Simulation summary

6H-SiC [P63mc] by LAK => mean electron effective mass 0.59 electron masses [measured: electron mass 0.61 m_e (6H)]
Ge3C [P-4m2] by GFN1-xTB (tight binding) (remark: without LO-TO splitting) => highest zone-center phonon frequency 442 cm⁻¹
Sn8S3Se3Te2 [Pm] by LDA => hole mass (harmonic mean over directions) 0.311 m_e
Mn2CoAgSb2 [No. 160], uniaxially strained by -1% along [11-20] by MACE-MPA-0 (machine-learned potential) => volume 19.4 Å³ per atom
Al2AsSb [No. 31] by HSE06 => computed smallest direct gap 1.586 eV
NaLaRuTaO6 [F-43m] by RPBE (remark: doubtful) => density of states within about 0.2 eV of the Fermi level 0.315 states/eV per atom, spin polarisation near the Fermi level -71.42 %, largest spin moment on one atom 0.746 μB
Ga4TeSe3 [No. 156], uniaxially strained by +1% along [0001] by HSE06@PBE => computed band gap 1.18 eV
Pb4C3Ge [P-43m] by MACE-MPA-0 (machine-learned potential) (remark: without LO-TO splitting) => highest zone-center phonon frequency 377 cm⁻¹
CsKNiF6 [No. 216] by GGA-PBE => volume 19.0 Å³ per atom
TiMoN2 [P-6m2], +0.8% biaxial strain in the (0001) plane by GGA-PBEsol => density of states within about 0.2 eV of the Fermi level 0.361 states/eV per atom, mean Fermi velocity 2.037 10⁵ m/s, energy relative to the unstrained cell 2.869 meV/atom, mean in-plane stress, positive in tension 6.006 GPa
CuGaO2 [No. 160], pressurized to 6 GPa by PBE+D3(BJ) => density of states within about 0.2 eV of the Fermi level 0.365 states/eV per atom, mean Fermi velocity 1.757 10⁵ m/s
Y3Sc2Al3N8 [No. 8] by GGA-PBEsol => mean electron effective mass 0.73 electron masses
AuCuSn8 [C222], +1.6% uniaxial strain along [010] by GGA-PBE (remark: doubtful) => density of states within about 0.2 eV of the Fermi level 0.481 states/eV per atom
Nd3Co11B4 [No. 191] by GGA-PBE => formation energy -0.28 eV per atom
Cs2YAgF6 [No. 225], biaxially strained by +1.5% in the (110) plane by GGA-PBE => energy relative to the unstrained cell 1.220 meV/atom, mean in-plane stress, positive in tension 0.635 GPa
InGaPAs [No. 156] by GW (G₀W₀@PBE) => computed band gap 0.81 eV
LaCo2BO6 [No. 155] by GGA-PBE => net magnetic moment 0.48 μB per atom
NbMnCoAl [No. 216] by r²SCAN => volume 12.9 Å³ per atom
Cd5HgZn2Se8 [No. 156], uniaxially strained by +2% along [0001] by GGA-PBE => energy relative to the unstrained cell 2.153 meV/atom, uniaxial stress, positive in tension 1.315 GPa
NaNi3C [No. 191] by GGA-PBE => formation energy 0.14 eV per atom
CoZnO2 [No. 156], biaxially strained by -1% in the (0001) plane by GGA-PBEsol (remark: not the ground state) => mean Fermi velocity 1.331 10⁵ m/s, spin polarisation near the Fermi level -53.40 %, largest spin moment on one atom 2.311 μB
ZnGeN2 [P21/c], -1% uniaxial strain along [100] by LDA => hole mass (harmonic mean over directions) 1.349 m_e, energy relative to the unstrained cell 0.723 meV/atom, uniaxial stress, positive in tension -1.990 GPa
FeB-type TiSi [Pnma], +2.4% biaxial strain in the (001) plane by GGA-PBEsol => energy relative to the unstrained cell 15.94 meV/atom, mean in-plane stress, positive in tension 7.221 GPa
ScNbSb2Cl2 [P-6m2], on the lattice of ScNbAs2Cl2 by MS2 => density of states within about 0.2 eV of the Fermi level 0.623 states/eV per atom